LuNbO4 (lutetium niobate) (Pban, #50) | TPSS (remark: doubtful: it includes the strain energy of another functional's geometry) | formation energy: -3.2 eV per atom